Formula & Symmetry & System & Theory & Remark & Result & experiment \\
\hline
Co$_{2}$NiSi$_{6}$ & C2/m & H$_{\mathrm{i}}^{×}$ center, 36 atoms per supercell & DFT (LDA) & - & electronic DOS in a window of about ±0.4 eV centered on the Fermi energy 0.222 states/eV per atom & - \\
GeSi$_{3}$ & P$\bar{4}$m2 & - & hybrid DFT (HSE06) & - & calculated largest gap near E$_{F}$ 0.906 eV; calculated energy gap between occupied and unoccupied states 0.906 eV & - \\
3R-Ta$_{2}$CS$_{2}$ & - & freestanding sheet, 2 layers thick & DFT (PBE) & - & electronic DOS in a window of about ±0.2 eV centered on the Fermi energy 0.259 states/eV per atom & - \\
(0001)-oriented hcp Cu surface & - & thickness t = 12.6 Å & DFT (r2SCAN) & - & calculated band-gap energy 0.0 eV & bulk Cu (Fm-3m): band gap 0 eV (a metal, no gap) \\
BiSbTe$_{3}$ & P2$_{1}$/m & freestanding sheet, 1 ML & PBEsol+D3(BJ) & - & calculated band-gap energy 0.9 eV & - \\
(110)-oriented zircon-type LuPO$_{4}$ surface & - & thickness t = 9.6 Å & HSE06@PBE & - & calculated smallest direct gap 6.530 eV & bulk LuPO4 (I41/amd): band gap 8.27 eV (approximate) \\
Ni$_{2}$GeSi & Pmc2$_{1}$ & - & DFT (LDA) & doubtful: it includes the strain energy of another functional's geometry & E$_{form}$ -0.5 eV/atom & - \\
Si$_{7}$Ge & Cm & - & Tersoff (force field) & - & maximum zone-centre phonon frequency ω$_{max}$ of the modelled cell 527.6 1/cm; alloy formation energy referenced to the P63/mmc phases of germanium and silicon 3.539 meV atom⁻¹ & - \\
Hf$_{2}$ZrTiS$_{8}$ & - & freestanding sheet & PBEsol+U & doubtful: it includes the strain energy of another functional's geometry & ΔE$_{mix}$ vs. isostructural 2D Hf$_{3}$TiS$_{8}$ and 2D Zr$_{3}$TiS$_{8}$ 0.34 meV atom⁻¹ & - \\
Mg$_{4}$CdO$_{5}$ & Immm & - & PBE+D3 & - & m$_{h}$* (harmonic average over directions) 1.868 m₀ & - \\
GeSn$_{3}$ & P2/m & Ge$_{\mathrm{Sn}}^{×}$ center (next to 2 Ge and 2 Sn), 32-atom simulation cell, Sn-rich chemical potentials & PET-OMat-S (machine-learned potential) & - & formation energy E$_{f}$ 0.1 eV & - \\
(110)-oriented NaAlAsI surface & Fmmm & thickness t = 11.7 Å & DFT (LDA) & doubtful: it includes the strain energy of another functional's geometry & surface energy 0.3 J m-2 & - \\
(100)-oriented CaPd$_{2}$As$_{2}$ surface & I4/mmm & thickness t = 8.6 Å & DFT (PBEsol) & - & surface energy 0.9 J m-2 & - \\
Na$_{2}$SbPN$_{4}$ & I$\bar{4}$ & - & DFT (LDA) & - & B$_{0}$ 96 GPa & - \\
MnWO4 & P2/c & (001) surface, 5.0 Å film & DFT (PBEsol) & - & average distance from each atom to its closest neighbor 1.821 Å; film thickness t from the outermost nuclear positions 4.274 Å; closest atom–atom distance 1.787 Å & - \\
Na$_{3}$PaF$_{8}$ & I4/mmm & Sr$_{\mathrm{Na}}$ center (site 1 of 2), sublattice concentration 1/6 & PET-OMat-S (machine-learned potential) & - & ΔE$_{sub}$ -2.1 eV & - \\